Simulation summary

* Cs₃AuCl₂ (cesium gold chloride) in I4/mmm: DFT-PBEsol (remark: without LO-TO splitting) highest optical phonon frequency at Γ 113 1/cm
* PtPdSi (platinum palladium silicide) in F-43m: DFT-HSE06 bulk elastic modulus 203 GPa